When ScZr2Si2 (P4/mbm) is calculated with r2SCAN, the elongation of the equilibrium shape is 1.05, the flatness of the equilibrium shape is 1, the share of the equilibrium shape on its main form of face is 37 %, the mean surface energy of the equilibrium shape is 1.84 J/m², the formation energy of a 5 nm particle is -0.606 eV per atom and the sphericity of the equilibrium shape is 0.96.
We ran r2SCAN on HfTaAs (Pnma) and found that its elongation of the equilibrium shape is 1.01, its flatness of the equilibrium shape is 1.01, its share of the equilibrium shape on its main form of face is 32 %, its mean surface energy of the equilibrium shape is 1.901 J/m², its formation energy of a 5 nm particle is -0.524 eV per atom and its sphericity of the equilibrium shape is 0.94.
We ran r2SCAN+rVV10 on stannite Cu2CdSiTe4 (I-42m) and found that its elongation of the equilibrium shape is 1, its flatness of the equilibrium shape is 1.25, its share of the equilibrium shape on its main form of face is 42 %, its mean surface energy of the equilibrium shape is 0.53 J/m², its formation energy of a 5 nm particle is -0.089 eV per atom and its sphericity of the equilibrium shape is 0.946.
We ran r2SCAN on NaCa3RuO6 (R-3c) and found that its elongation of the equilibrium shape is 1.158, its flatness of the equilibrium shape is 1, its share of the equilibrium shape on its main form of face is 49 %, its mean surface energy of the equilibrium shape is 1.13 J/m², its formation energy of a 5 nm particle is -2.350 eV per atom and its sphericity of the equilibrium shape is 0.93.
We ran r2SCAN+rVV10 on Ti8N5 (P-4m2) and found that its elongation of the equilibrium shape is 1.02, its flatness of the equilibrium shape is 1, its share of the equilibrium shape on its main form of face is 62 %, its mean surface energy of the equilibrium shape is 2.121 J/m² and its formation energy of a 5 nm particle is -1.420 eV per atom.
When Tl3AgTe2 (P21/c) is calculated with r2SCAN+rVV10, the elongation of the equilibrium shape is 1.06, the flatness of the equilibrium shape is 1.185, the share of the equilibrium shape on its main form of face is 35 %, the mean surface energy of the equilibrium shape is 0.36 J/m², the formation energy of a 5 nm particle is -0.205 eV per atom and the sphericity of the equilibrium shape is 0.93.
We ran r2SCAN+rVV10 on ZrPt8 (I4/mmm) and found that its elongation of the equilibrium shape is 1.07, its flatness of the equilibrium shape is 1, its share of the equilibrium shape on its main form of face is 50 %, its mean surface energy of the equilibrium shape is 2.30 J/m², its formation energy of a 5 nm particle is -0.259 eV per atom and its sphericity of the equilibrium shape is 0.94.
We ran r2SCAN on BaTiN2 (P4/nmm) and found that its elongation of the equilibrium shape is 1, its flatness of the equilibrium shape is 2.544, its share of the equilibrium shape on its main form of face is 57 %, its mean surface energy of the equilibrium shape is 0.75 J/m², its formation energy of a 5 nm particle is -1.410 eV per atom and its sphericity of the equilibrium shape is 0.77.
When MgTeO4 (P21/c) is calculated with r2SCAN, the elongation of the equilibrium shape is 1.5, the flatness of the equilibrium shape is 1.036, the share of the equilibrium shape on its main form of face is 41 %, the mean surface energy of the equilibrium shape is 1.28 J/m², the formation energy of a 5 nm particle is -1.656 eV per atom and the sphericity of the equilibrium shape is 0.90.
When Ba3Y2O6 (I4/mmm) is calculated with r2SCAN+rVV10, the elongation of the equilibrium shape is 1.01, the flatness of the equilibrium shape is 1, the share of the equilibrium shape on its main form of face is 51 %, the mean surface energy of the equilibrium shape is 0.85 J/m², the formation energy of a 5 nm particle is -3.168 eV per atom and the sphericity of the equilibrium shape is 0.914.
When Ca2MnO4 (I41/acd) is calculated with r2SCAN, the elongation of the equilibrium shape is 1, the flatness of the equilibrium shape is 1.21, the share of the equilibrium shape on its main form of face is 39 %, the mean surface energy of the equilibrium shape is 1.073 J/m², the formation energy of a 5 nm particle is -2.712 eV per atom and the sphericity of the equilibrium shape is 0.86.
When SrAg (Pnma) is calculated with r2SCAN+rVV10, the elongation of the equilibrium shape is 1.04, the flatness of the equilibrium shape is 1.083, the share of the equilibrium shape on its main form of face is 29 %, the mean surface energy of the equilibrium shape is 0.67 J/m², the formation energy of a 5 nm particle is -0.098 eV per atom and the sphericity of the equilibrium shape is 0.93.
When zircon-type ZrSiO4 is calculated with r2SCAN, the elongation of the equilibrium shape is 1.44, the flatness of the equilibrium shape is 1, the share of the equilibrium shape on its main form of face is 54 %, the mean surface energy of the equilibrium shape is 1.31 J/m², the formation energy of a 5 nm particle is -3.301 eV per atom and the sphericity of the equilibrium shape is 0.893.
When CrNi6In (P4/mmm) is calculated with r2SCAN, the elongation of the equilibrium shape is 1, the flatness of the equilibrium shape is 1.16, the mean surface energy of the equilibrium shape is 1.92 J/m², the formation energy of a 5 nm particle is 0.173 eV per atom, the sphericity of the equilibrium shape is 0.93 and the share of the equilibrium shape on {001} is 15.1 %.
We ran r2SCAN on HfWN2 (Pnma) and found that its elongation of the equilibrium shape is 1, its flatness of the equilibrium shape is 1.1, its share of the equilibrium shape on its main form of face is 50 %, its mean surface energy of the equilibrium shape is 1.99 J/m², its formation energy of a 5 nm particle is -0.979 eV per atom and its sphericity of the equilibrium shape is 0.94.
We ran r2SCAN on Sr2FeO3 (Immm) and found that its elongation of the equilibrium shape is 1.02, its flatness of the equilibrium shape is 1.11, its share of the equilibrium shape on its main form of face is 36 %, its mean surface energy of the equilibrium shape is 0.823 J/m², its formation energy of a 5 nm particle is -2.390 eV per atom and its sphericity of the equilibrium shape is 0.87.
When Ba4ThO6 (R-3c) is calculated with r2SCAN, the elongation of the equilibrium shape is 1.307, the flatness of the equilibrium shape is 1, the share of the equilibrium shape on its main form of face is 41 %, the mean surface energy of the equilibrium shape is 0.63 J/m², the formation energy of a 5 nm particle is -2.986 eV per atom and the sphericity of the equilibrium shape is 0.94.
When Na2AgF4 (P21/c) is calculated with r2SCAN, the elongation of the equilibrium shape is 1.47, the flatness of the equilibrium shape is 1.28, the share of the equilibrium shape on its main form of face is 37 %, the mean surface energy of the equilibrium shape is 0.35 J/m², the formation energy of a 5 nm particle is -2.230 eV per atom and the sphericity of the equilibrium shape is 0.809.
When gugiaite (Ca2BeSi2O7) is calculated with r2SCAN, the elongation of the equilibrium shape is 1, the flatness of the equilibrium shape is 1.2, the share of the equilibrium shape on its main form of face is 40 %, the mean surface energy of the equilibrium shape is 1.193 J/m², the formation energy of a 5 nm particle is -3.129 eV per atom and the sphericity of the equilibrium shape is 0.94.
We ran r2SCAN on Pr2BiN (P4/nmm) and found that its elongation of the equilibrium shape is 1, its flatness of the equilibrium shape is 2.1, its share of the equilibrium shape on its main form of face is 52 %, its mean surface energy of the equilibrium shape is 0.52 J/m², its formation energy of a 5 nm particle is -1.219 eV per atom and its sphericity of the equilibrium shape is 0.77.
We ran r2SCAN on FeCo6 (C2/m) and found that its elongation of the equilibrium shape is 1.01, its flatness of the equilibrium shape is 1.001, its mean surface energy of the equilibrium shape is 2.56 J/m², its formation energy of a 5 nm particle is 0.168 eV per atom and its sphericity of the equilibrium shape is 0.95.
We ran r2SCAN on barium digermanate (Cmce) and found that its elongation of the equilibrium shape is 1.12, its flatness of the equilibrium shape is 2.22, its share of the equilibrium shape on its main form of face is 53 %, its mean surface energy of the equilibrium shape is 0.62 J/m², its formation energy of a 5 nm particle is -2.165 eV per atom and its sphericity of the equilibrium shape is 0.795.
When YGa2 (P6/mmm) is calculated with r2SCAN, the elongation of the equilibrium shape is 1, the flatness of the equilibrium shape is 1.087, the mean surface energy of the equilibrium shape is 1.15 J/m², the formation energy of a 5 nm particle is -0.577 eV per atom and the sphericity of the equilibrium shape is 0.91.
We ran r2SCAN+rVV10 on In2BiSe (I41/amd) and found that its elongation of the equilibrium shape is 1, its flatness of the equilibrium shape is 1.1, its share of the equilibrium shape on its main form of face is 26 %, its mean surface energy of the equilibrium shape is 0.49 J/m², its formation energy of a 5 nm particle is -0.197 eV per atom and its sphericity of the equilibrium shape is 0.94.
We ran r2SCAN on Sc6SiS4 (Cmcm) and found that its elongation of the equilibrium shape is 1.18, its flatness of the equilibrium shape is 1.05, its share of the equilibrium shape on its main form of face is 51 %, its mean surface energy of the equilibrium shape is 0.94 J/m², its formation energy of a 5 nm particle is -1.574 eV per atom and its sphericity of the equilibrium shape is 0.88.
We ran r2SCAN on Y4C7 (P21/c) and found that its elongation of the equilibrium shape is 1.68, its flatness of the equilibrium shape is 1.131, its share of the equilibrium shape on its main form of face is 32 %, its mean surface energy of the equilibrium shape is 1.24 J/m², its formation energy of a 5 nm particle is -0.293 eV per atom and its sphericity of the equilibrium shape is 0.87.
When Fe2P-type Pt2Ge (P-62m) is calculated with r2SCAN, the elongation of the equilibrium shape is 1, the flatness of the equilibrium shape is 1.11, the share of the equilibrium shape on its main form of face is 42.5 %, the mean surface energy of the equilibrium shape is 1.26 J/m², the formation energy of a 5 nm particle is -0.207 eV per atom and the sphericity of the equilibrium shape is 0.96.
When LaZnC (C2/m) is calculated with r2SCAN, the elongation of the equilibrium shape is 1.12, the flatness of the equilibrium shape is 1.062, the share of the equilibrium shape on its main form of face is 57 %, the mean surface energy of the equilibrium shape is 0.82 J/m², the formation energy of a 5 nm particle is -0.191 eV per atom and the sphericity of the equilibrium shape is 0.87.
We ran r2SCAN on θ-copper dialuminide and found that its elongation of the equilibrium shape is 1.03, its flatness of the equilibrium shape is 1, its share of the equilibrium shape on its main form of face is 30 %, its mean surface energy of the equilibrium shape is 1.25 J/m², its formation energy of a 5 nm particle is -0.020 eV per atom and its sphericity of the equilibrium shape is 0.97.
We ran r2SCAN+rVV10 on CsGaSe3 (P21/c) and found that its elongation of the equilibrium shape is 2.431, its flatness of the equilibrium shape is 1.07, its share of the equilibrium shape on its main form of face is 46 %, its mean surface energy of the equilibrium shape is 0.25 J/m², its formation energy of a 5 nm particle is -0.869 eV per atom and its sphericity of the equilibrium shape is 0.84.
When LaSnBi (Cmcm) is calculated with r2SCAN+rVV10, the elongation of the equilibrium shape is 1.03, the flatness of the equilibrium shape is 1, the share of the equilibrium shape on its main form of face is 18 %, the mean surface energy of the equilibrium shape is 0.92 J/m², the formation energy of a 5 nm particle is -0.642 eV per atom and the sphericity of the equilibrium shape is 0.96.
We ran r2SCAN+rVV10 on Sc3SeS2 (C2/m) and found that its elongation of the equilibrium shape is 1, its flatness of the equilibrium shape is 1, its share of the equilibrium shape on its main form of face is 67 %, its mean surface energy of the equilibrium shape is 0.78 J/m², its formation energy of a 5 nm particle is -1.917 eV per atom and its sphericity of the equilibrium shape is 0.81.